DFT results

crystal; system; theory; remark; NQCC C_Q for ¹⁷O [MHz]
amorphous InGaZnO4 quenched at 270 K/ps; "O atom (bonded to 2 In and 2 Zn; 3.76 Å from the defect) at an O vacancy holding two H (charge +2; as one H on metal and a hydroxyl; the missing O was bonded to 1 In, 1 Ga and 2 Zn; nearest metals Ga at 1.8 Å, In at 2.1 Å, Zn at 2.4 Å, Zn at 2.5 Å and In at 3.5 Å)"; LAK on r2SCAN geometries; "such values missed their lab check; a learned potential made the glass"; 3.25